N-for-O substitution in amorphous In-Ga oxide with 2 In to every 1 Ga, site: O, original bond lengths: O–Ga 1.87 and 1.89 Å, O–In 2.41 and 2.47 Å by DFT-HSE06 (remark: a learned potential made the glass; not checked against measurements, and a related check on crystals missed; the RPA puts such levels lower in energy; one site in one model) -> (+/-) thermodynamic transition level below the conduction band edge 1.30 eV
oxygen vacancy in 1:3:6 amorphous In-Ga-Zn oxide (In:Ga:Zn cation ratio), realization no. 7 of the 154-atom cell by DFT-HSE06 (remark: a learned potential made the glass; not checked against measurements; the RPA puts such levels lower in energy) -> E_CBM − ε(+2/0), each charge state in its own ground-state site 0.19 eV
N_O in a-In2O3, site: O, original coordination: 4 In (2.10, 2.18, 2.21, 2.22 Å) by HSE06 (relaxed in HSE06) (remark: a learned potential made the glass; not checked against measurements, and a related check on crystals missed; one site in one model) -> (+/0) thermodynamic transition level below the conduction band edge -0.15 eV, (0/-) thermodynamic transition level below the conduction band edge 0.41 eV, (+/-) thermodynamic transition level above the valence band edge 1.88 eV, (+/0) thermodynamic transition level above the valence band edge 2.16 eV, (0/-) thermodynamic transition level above the valence band edge 1.60 eV
interstitial H in amorphous In-Ga-Zn oxide (In:Ga:Zn = 1:3:2), mean over sites by DFT-r2SCAN (remark: a learned potential made the glass; not checked against measurements; the RPA puts such levels lower in energy) -> depth of the (+1/-1) level below the conduction band edge with only the hydride included in charge state -1 -0.79 eV
O interstitial in an amorphous In-Ga mixed oxide (In:Ga = 3:1 by moles of metal), peroxo species when q = 0, r(O–In) = 2.23, 2.24 Å and, for the partner atom, r(O′–In) = 2.07, 2.17 Å by DD-PBE0 (remark: a learned potential made the glass; not checked against measurements, and a related check on crystals missed; a single hole may be bound too weakly; one site in one model) -> (0/-) thermodynamic transition level below the conduction band edge 0.40 eV, (-/2-) thermodynamic transition level below the conduction band edge 1.59 eV, (0/-) thermodynamic transition level above the valence band edge 2.61 eV, (-/2-) thermodynamic transition level above the valence band edge 1.43 eV
H interstitial in an amorphous In-Zn mixed oxide (In:Zn = 1:1 by moles of metal), realization no. 3 of the 162-atom cell by HSE06 (relaxed in HSE06) (remark: a learned potential made the glass; not checked against measurements; the RPA puts such levels lower in energy) -> (+1/-1) CTL below the CBM (minimum-energy site for each charge, hydridic H only at -1) -1.27 eV, E_CBM − ε(+1/-1), each charge state in its own ground-state site -1.02 eV
single F-for-O substitution in an amorphous oxide with cation composition In:Ga:Zn = 4:1:1, original local environment of the O site: 1 Ga at 1.98 Å, 1 Zn at 2.05 Å, 2 In at 2.11 and 2.21 Å by DD-PBE0 (remark: a learned potential made the glass; not checked against measurements; one site in one model; may include the glass's own relaxation) -> (+/-) thermodynamic transition level below the conduction band edge -0.47 eV
N on O's site in amorphous In-Ga-Zn oxide (In:Ga:Zn = 2:3:1), at an O site originally bonded to Ga at 1.86 Å, Ga at 2.06 Å, In at 2.20 Å, In at 2.23 Å by DFT-r2SCAN (remark: a learned potential made the glass; not checked against measurements, and a related check on crystals missed; the RPA puts such levels lower in energy; one site in one model) -> (+/-) thermodynamic transition level below the conduction band edge 0.98 eV
interstitial O in a non-crystalline In-Ga-Zn mixed oxide (In:Ga:Zn = 2:1:3 by moles of metal), at a site where it rests at charge 0 as a peroxide ion, with O bonded to In at 2.16 Å, In at 2.25 Å, In at 2.29 Å, and O bonded to Zn at 2.07 Å, Zn at 2.10 Å by HISS (remark: a learned potential made the glass; not checked against measurements, and a related check on crystals missed; a single hole may be bound too weakly; one site in one model; includes a lasting rearrangement of the glass; a lower form of another sort isn't counted) -> (-/2-) thermodynamic transition level below the conduction band edge 1.62 eV, (-/2-) thermodynamic transition level above the valence band edge 1.53 eV
single N-for-O substitution in an amorphous oxide with cation composition In:Ga:Zn = 1:4:1, site: O, original bonds: O–Ga 1.80 Å, O–Ga 1.81 Å, O–Ga 2.03 Å by DFT-r2SCAN (remark: a learned potential made the glass; not checked against measurements, and a related check on crystals missed; a single hole may be bound too weakly; one site in one model; includes a lasting rearrangement of the glass) -> (+/0) thermodynamic transition level below the conduction band edge 0.65 eV, (+/0) thermodynamic transition level above the valence band edge 1.03 eV
H interstitial in an amorphous In-Zn mixed oxide (In:Zn = 1:3 by moles of metal), realization no. 5 of the 153-atom cell by DFT-r2SCAN (remark: a learned potential made the glass; not checked against measurements; the RPA puts such levels lower in energy) -> (+1/-1) CTL below the CBM (minimum-energy site for each charge, hydridic H only at -1) -1.40 eV, E_CBM − ε(+1/-1), each charge state in its own ground-state site -1.00 eV
interstitial H in amorphous Ga-Zn oxide (Ga:Zn = 1:1), 162-atom sample no. 4 by HSE06 (relaxed in HSE06) (remark: a learned potential made the glass; not checked against measurements; the RPA puts such levels lower in energy) -> (+1/-1) CTL below the CBM (minimum-energy site for each charge, hydridic H only at -1) -0.24 eV, E_CBM − ε(+1/-1), each charge state in its own ground-state site -0.23 eV
interstitial O2 in amorphous Ga-Zn-O (Ga:Zn = 1:2), site next to a void, relaxing at q = 0 to triplet O2 with one O–Zn bond of 2.48 Å and no metal bond on the other O by DD-PBE0 (remark: a learned potential made the glass; not checked against measurements, and a related check on crystals missed; one site in one model; includes a lasting rearrangement of the glass) -> (0/2-) thermodynamic transition level below the conduction band edge 1.22 eV, (0/-) thermodynamic transition level below the conduction band edge 1.23 eV, (-/2-) thermodynamic transition level below the conduction band edge 1.20 eV
nitrogen substituting for oxygen in amorphous InGaZnO4 with a low density of 5.53 g/cm³, oxygen site, nearest neighbors in the defect-free cell: Ga 1.83 Å, Zn 1.98 Å, In 2.16 Å, Zn 2.49 Å by DFT-r2SCAN (remark: a learned potential made the glass; not checked against measurements, and a related check on crystals missed; a single hole may be bound too weakly; one site in one model) -> (+/0) thermodynamic transition level below the conduction band edge 1.39 eV, (0/-) thermodynamic transition level below the conduction band edge 0.45 eV, (+/0) thermodynamic transition level above the valence band edge 0.01 eV, (0/-) thermodynamic transition level above the valence band edge 0.94 eV
interstitial O2 molecule in amorphous In-Ga-Zn oxide (In:Ga:Zn = 2:1:1), at a site beside a void where it rests at charge 0 as a triplet O2 molecule, with O bonded to In at 2.61 Å, and O bonded to Zn at 2.30 Å by DFT-HSE06 (remark: a learned potential made the glass; not checked against measurements, and a related check on crystals missed; one site in one model; includes a lasting rearrangement of the glass) -> (0/2-) thermodynamic transition level below the conduction band edge 0.84 eV, (0/-) thermodynamic transition level below the conduction band edge 1.00 eV, (-/2-) thermodynamic transition level below the conduction band edge 0.67 eV
single N-for-O substitution in an amorphous oxide with cation composition In:Ga:Zn = 1:1:2, 3-fold O site, pre-defect distances 1.80/1.88 Å to Ga and 1.96 Å to Zn by HISS (remark: a learned potential made the glass; not checked against measurements, and a related check on crystals missed; a single hole may be bound too weakly; one site in one model) -> (+/0) thermodynamic transition level below the conduction band edge 2.16 eV, (0/-) thermodynamic transition level below the conduction band edge 1.22 eV, (+/0) thermodynamic transition level above the valence band edge 1.31 eV, (0/-) thermodynamic transition level above the valence band edge 2.25 eV
interstitial O in amorphous In-Zn oxide (In:Zn = 1:2), at a site where it rests at charge 0 as a peroxide ion, with O bonded to Zn at 1.97 Å, In at 2.09 Å, and O bonded to Zn at 2.06 Å, Zn at 2.12 Å, Zn at 2.18 Å by DD-PBE0 (remark: a learned potential made the glass; not checked against measurements, and a related check on crystals missed; one site in one model) -> (0/2-) thermodynamic transition level below the conduction band edge 0.72 eV, (0/2-) thermodynamic transition level above the valence band edge 1.97 eV
interstitial O2 molecule in amorphous In-Ga-Zn oxide (In:Ga:Zn = 4:2:3), site next to a void, relaxing at q = 0 to triplet O2 with one O–In bond of 2.59 Å and no metal bond on the other O by HISS (remark: a learned potential made the glass; not checked against measurements, and a related check on crystals missed; one site in one model; includes a lasting rearrangement of the glass) -> (0/-) thermodynamic transition level below the conduction band edge 1.34 eV, (-/2-) thermodynamic transition level below the conduction band edge 0.47 eV
O interstitial in an amorphous In-Ga mixed oxide (In:Ga = 1:2 by moles of metal), site hosting a peroxide anion at net defect charge 0, cation–O distances 1.95 Å (Ga) and 2.36 Å (In) for one atom, 1.91 Å (Ga) and 2.17 Å (In) for the other by DFT-r2SCAN (remark: a learned potential made the glass; not checked against measurements, and a related check on crystals missed; the RPA puts such levels lower in energy; one site in one model; includes a lasting rearrangement of the glass) -> (0/2-) thermodynamic transition level below the conduction band edge 1.19 eV
an O vacancy in amorphous In-Ga oxide (In:Ga = 1:1), 180-atom sample no. 7 by DD-PBE0 (remark: a learned potential made the glass; not checked against measurements; corrected for the glass's own relaxation) -> E_CBM − ε(+2/0), each charge state in its own ground-state site 0.23 eV
N-for-O substitution in amorphous Ga-Zn oxide with 5 Ga to every 1 Zn, site: O, original bond lengths: O–Ga 1.90 and 1.92 Å, O–Zn 2.01 and 2.12 Å by HISS (remark: a learned potential made the glass; not checked against measurements, and a related check on crystals missed; a single hole may be bound too weakly; one site in one model) -> (+/0) thermodynamic transition level below the conduction band edge 1.78 eV, (0/-) thermodynamic transition level below the conduction band edge 2.14 eV, (+/0) thermodynamic transition level above the valence band edge 2.57 eV, (0/-) thermodynamic transition level above the valence band edge 2.21 eV
h-BN (monolayer, free-standing), defect: Ag_B by DFT-HSE06 (remark: the conduction band edge is a weakly bound state; such values missed their lab check) -> (+/0) thermodynamic transition level below the conduction band edge 6.02 eV, (0/-) thermodynamic transition level below the conduction band edge 2.45 eV, (-/2-) thermodynamic transition level below the conduction band edge -0.03 eV
interstitial O in a non-crystalline In-Ga-Zn mixed oxide (In:Ga:Zn = 3:2:1 by moles of metal), at a site where it rests at charge 0 as a peroxide ion, with O bonded to Ga at 1.94 Å, Ga at 2.00 Å, and O bonded to Zn at 1.97 Å, Zn at 2.35 Å by DFT-r2SCAN (remark: a learned potential made the glass; not checked against measurements, and a related check on crystals missed; a single hole may be bound too weakly; one site in one model) -> (0/-) thermodynamic transition level below the conduction band edge 0.75 eV, (-/2-) thermodynamic transition level below the conduction band edge 0.72 eV, (0/-) thermodynamic transition level above the valence band edge 0.66 eV, (-/2-) thermodynamic transition level above the valence band edge 0.70 eV
Cl on O's site in amorphous In-Ga-Zn oxide (In:Ga:Zn = 1:2:1), mean over sites by HSE06 (relaxed in HSE06) (remark: a learned potential made the glass; not checked against measurements; some of its traps are shallow in r2SCAN, and may ionise in a larger cell) -> (+/-) thermodynamic transition level below the conduction band edge -0.62 eV